Simulation summary

According to rev-vdW-DF2, the reaction chd* → cyclo[CH2CHCHCHCHCH]* + H* on Si-terminated tetragonal MoSi2(112) (chd: 1,3-cyclohexadiene) (remark: not checked against measurements) has a reaction energy relative to isolated adsorbed species, without coadsorbate interactions of 0.10 eV.

At the HSE06+D3(BJ)//r2SCAN+rVV10 level, the Ru_2 cluster on a 1T-HfS2 monolayer (lowest form found, unreacted with the surface) (remark: the same calculation in r2SCAN+rVV10 missed its lab check; a much lower form may have been missed; rests on an intact structure that is metastable against reacting with the surface) shows a cluster binding energy per atom vs. separated adatoms on the surface (positive = bound) of -0.47 eV, an E_(N−1) + E_1 − E_N (adsorbed clusters and isolated adatom) of -0.95 eV and an E_bind per atom, free-atom reference (positive = stable) of 3.78 eV.

According to RPBE, the B20 CoSi(001) / 4 atomic planes of rock-salt TiN(001) / B20 CoSi(001) junction (listed from the bottom up, matched at 1:2:1 surface cells, strained by up to 2.4%, each crystal's close-packed rows turned from the last one's by 23° then 23°) (remark: the same calculation in r2SCAN missed its lab check; an idealized interface) has a work of adhesion between the TiN and the upper CoSi of 1.56 J m⁻².

According to HSE06, an Ir interstitial (Ir_i) in β-Si3N4 (P63/m) (net spin 1 μB at charge -2 and 0 μB at charge -3, in a metastable form at charge -3) (remark: one charge is never the lowest (negative U); such values missed their lab check) has an emission linewidth at 0 K for hole capture by the -3 charge state of 0.55 eV.

According to r2SCAN, O trapped at a vacancy in Os (P63/mmc) (O next to 3 Os, including the vacancy's formation, O taken from H2O with release of H2) (remark: not checked against measurements) has a dissolution energy neglecting zero-point vibrations of 4.82 eV and an E_sol (with ZPE) of 4.61 eV.

At the LDA level, polar orthorhombic (Pca2_1) Hf0.5Zr0.5O2, Y on 12.5% of cation sites, Ti on 6.25% of cation sites, compensating O vacancies on 3.12% of O sites (stress-free, one quasi-random Hf13Zr13Y4Ti2O62 cell) (remark: not checked against measurements) shows an a of 5.155 Å, a b of 5.043 Å and a unit-cell edge c of 5.047 Å.

According to r2SCAN, interstitial O in a stack of amorphous ZrO2 between TiN(001) electrodes with 5.2 more O per nm² (2.3 Å inside the electrode from interface 1, 8.6×10¹³ per cm²) (remark: one site in one model; the defect moves or rebonds away from this site; includes a wider rearrangement of the stack; not checked against measurements) has a ΔE_f at the gate-electrode Fermi level, O2 molecules as reference of -0.20 eV.

At the transition-state theory on ωB97M-V//r2SCAN+rVV10 level, the reaction O-H* + HfCp(OMe)3 → O-Hf(C5H5)(OMe)2* + MeOH (HfCp(OMe)3 = (cyclopentadienyl)trimethoxohafnium) at a full inhibitor layer of bis(dimethylamino)dimethylsilane (bound by SiMe2(NMe2)2 + H* → SiC4H12N* + C2H7N; 1.7 per nm²) on amorphous HfO2 with 6.7 OH per nm² (1.19 nm² cell, gas at 10 Pa) (remark: not checked against measurements; from a constrained structure, not a true saddle; includes a rearrangement of the surface; one patch of a glass that a learned potential made; the top may be a constrained point on the way into the layer; with estimated vibrations) shows a log10 of the net turnover frequency in s⁻¹ at 150 °C, neglecting competing reactions of -5.5, a log10 of the net turnover frequency in s⁻¹ at 250 °C, neglecting competing reactions of -6.0 and a log10 of the net turnover frequency in s⁻¹ at 350 °C, neglecting competing reactions of -6.3.

According to r2SCAN+rVV10, pseudomorphic Pd on Zr(0001) (2 monolayers) (remark: the slab's magnetism may be an artefact) has a work function Φ of 4.90 eV, a d_min between first-ML atoms and substrate Zr of 2.66 Å, an unsigned Hirshfeld spin moment per atom in the outermost layer of 0.00 Bohr magnetons and an E_d − E_F of the surface layer of -1.22 eV.

According to HSE06 on r2SCAN+rVV10 geometries, a rutile TiO2 supercell (16 formula units) containing 1 oxygen vacancy and 2 Al substituting for Ti (lowest arrangement found, (110) film strained 50% of the way to the lattice of MoO2, space group Cm) (remark: not checked against measurements; the rutile cell can't hold a distortion that may lower it; for one orientation of the dopants) has a calculated E_gap of 3.51 eV.

At the ωB97M-V/SMD//B3LYP-D4 with no outer waters and a literature proton hydration energy level, the aqueous half-reaction [WO3(OH)]⁻ + 2 H2O + e⁻ ⇌ [WO(OH)5]²⁻ (remark: this method missed its lab check; the method's mean absolute error on like measurements is 0.49 V) shows an E°_red (vs. SHE) of -1.57 V.

At the r2SCAN+rVV10//rev-vdW-DF2 level, Ru(PF3)5(g) + 15 H2(g) → Ru(s) + 5 PH3(g) + 15 HF(g) (remark: this method missed its lab check, putting depositions too far uphill) shows a reaction energy (electronic) of 10.50 eV, a reaction Gibbs energy at 200 °C with all gaseous species at partial pressures of 1 bar of 7.05 eV, a reaction Gibbs energy at 300 °C with all gaseous species at partial pressures of 1 bar of 6.14 eV and a reaction Gibbs energy at 400 °C with all gaseous species at partial pressures of 1 bar of 5.26 eV.